DFT results

crystal & space group & system & theory & remark & result \\
\hline
Sc3HfCu2 & P4mm & - & r2SCAN & - & net magnetic moment μ 0.3 μ_B/atom \\
Li2MgCoN2 & R3m & - & HSE06 & not the ground state & largest on-site spin moment 2.528 μB \\
(001)-oriented orthorhombic RbSb surface & No. 19 & 12.7 Å thick film & HSE06 & - & surface formation energy 0.1 J/m^2 \\
Sc6Sn2O & Fm-3m & (111) surface, 5.1 Å film & LDA & - & work function 3.4 eV \\
MgCd2S3 & Cm & neutral S vacancy (site 3 of 6), 36-atom cell, from the pure elements & SOGGA & - & defect formation energy 2.8 eV \\
hexagonal Bi3Ca5O12 & No. 189 & neutral V_Ca (9-fold site), 40-atom simulation cell & r2SCAN & - & DOS near EF (about ±0.4 eV) 0.004 states/eV per atom \\
tetragonal Mg2MoPd9 & No. 123 & - & vdW-DF3-opt1 & - & DOS near EF (about ±0.4 eV) 0.792 states/eV per atom \\
orthorhombic Al2CuIr & No. 67 & - & HSE06 & - & DOS near EF (about ±0.4 eV) 0.062 states/eV per atom \\